According to transition-state theory on ωB97M-V//r2SCAN+rVV10, the reaction [CH3O3S]* + HfCp(NMe2)3 → NMe2* + [CH3O3S]Hf(C5H5)(NMe2)2 (HfCp(NMe2)3 = (cyclopentadienyl)tris(dimethylamido)hafnium) at a full inhibitor layer of methanesulfonic acid (bound by MeSO3H + OH* → CH3SO3* + H2O; 3.4 per nm²), less one molecule per cell, on a-SiO2 slab with 4.1 surface OH per nm² (1.45 nm² periodic slab, gas held at 10 Pa) (remark: not checked against measurements; one patch of a glass that a learned potential made; the slab has a lower form; with estimated vibrations) has a log10 of the rate constant of the reaction from the adsorbed state in s⁻¹ (250 °C) of 4.0.
At the transition-state theory on optB88-vdW//r2SCAN+rVV10 level, the reaction [CHO2]* + Ru(tmm)(CO)3 → [CHO2]Ru(tmm)(CO)2* + CO (Ru(tmm)(CO)3 = tricarbonyl(trimethylenemethane)ruthenium) at a full inhibitor layer of HCOOH (bound by HCOOH → CHO2* + ½ H2; 7.6 per nm²), less one molecule per cell, on bare Ru(0001) (1.57 nm² cell, gas at 10 Pa) (remark: not checked against measurements; from a constrained structure, not a true saddle; with estimated vibrations) shows a log10 of the rate constant of the reaction from the adsorbed state in s⁻¹ (250 °C) of -12.0.
At the transition-state theory on ωB97M-V//r2SCAN+rVV10 level, the reaction O-H* + HfCp2Me2 → O-Hf(C5H5)Me2* + CpH (HfCp2Me2 = bis(cyclopentadienyl)dimethylhafnium) on a-Al2O3 slab with 7.2 surface OH per nm² (1.11 nm² periodic slab, gas held at 10 Pa) (remark: r2SCAN+rVV10 missed its lab check on sticking probabilities; a lower path may exist; includes a surface proton's move; one patch of a glass that a learned potential made; the slab has a lower form; with estimated vibrations) shows a log10 of the rate constant of the reaction from the adsorbed state in s⁻¹ (250 °C) of 4.3.
At the transition-state theory on rev-vdW-DF2//r2SCAN+rVV10 level, the reaction [C11H19O2]* + HfCp(NMe2)3 → NMe2* + [C11H19O2]Hf(C5H5)(NMe2)2* (HfCp(NMe2)3 = (cyclopentadienyl)tris(dimethylamido)hafnium) at a full inhibitor layer of 2,2,6,6-tetramethyl-3,5-heptanedione (enol) (bound by Hthd + OH* → C11H19O2* + H2O; 1.7 per nm²) on a-HfO2 slab with 6.7 surface OH per nm² (1.19 nm² periodic slab, gas held at 10 Pa) (remark: not checked against measurements; from a constrained structure, not a true saddle; one patch of a glass that a learned potential made; with estimated vibrations) shows a log10 of the rate constant of the reaction from the adsorbed state in s⁻¹ (250 °C) of -37.7.
According to transition-state theory on rev-vdW-DF2//r2SCAN+rVV10, the reaction NH2* + benzaldehyde → N=C7H6* + H2O on amorphous Si3N4 film surface with NH2 and NH site densities of 4.3 and 4.3 nm⁻², respectively (1.16 nm² periodic slab, gas held at 10 Pa) (remark: this method missed its lab check on sticking probabilities; its edge-sharing tetrahedra may be unusually reactive; one patch of a glass that a learned potential made; the saddle may be that of another motion; the slab has a lower form; with estimated vibrations) has a log10 of the rate constant of the reaction from the adsorbed state in s⁻¹ (250 °C) of -4.4.
According to transition-state theory on optB88-vdW//r2SCAN+rVV10, the reaction MoO2Cl2 → MoO2Cl* + Cl* at a full inhibitor layer of acetic acid (bound by AcOH → C2H3O* + O* + ½ H2; 3.9 per nm²), less one molecule per cell, on bare Mo(110) (1.54 nm² cell, gas at 10 Pa) (remark: not checked against measurements; with estimated vibrations) has a log10 of the rate constant of the reaction from the adsorbed state in s⁻¹ (400 °C) of 10.3.
According to transition-state theory on optB88-vdW//r2SCAN+rVV10, the reaction [C2H3O2]* + Mo(NMe2)4 → NMe2* + [C2H3O2]Mo(NMe2)3* (Mo(NMe2)4 = tetrakis(dimethylamido)molybdenum) at a full inhibitor layer of acetic acid (bound by AcOH → C2H3O2* + ½ H2; 7.4 per nm²), less one molecule per cell, on clean W(110) (1.48 nm² periodic slab, gas held at 10 Pa) (remark: not checked against measurements; a structure isn't fully relaxed; from a constrained structure, not a true saddle; with estimated vibrations) has a log10 of the rate constant of the reaction from the adsorbed state in s⁻¹ (250 °C) of -54.6.